crystal  case  functional  remark  vacuum work function [eV]
FeNiO₄  freestanding sheet  LDA  -  7.7
ZnIn₂S₄  freestanding sheet, -2.4% in-plane biaxial strain  PBEsol  doubtful  4.2